Calculated properties

crystal	space group	system	functional	remark	result
Tl2CdSnTe4	I-42m, #121	uniaxial strain ε = -1.5% along [110]	MS2	-	hole conductivity effective mass (directional harmonic mean) 0.418 m₀
TaSbO5	I4mm	-	optB88-vdW	doubtful	hole conductivity effective mass (directional harmonic mean) 1.581 m₀
KAuMnS2	I-4m2, #119	-	SCAN	not the ground state	hole conductivity effective mass (directional harmonic mean) 1.511 m₀; highest spin moment of any atom 4.316 μB
hafnium zirconate (HfZrO4)	Pc, #7	-	DFT-LDA	doubtful	hole conductivity effective mass (directional harmonic mean) 2.774 m₀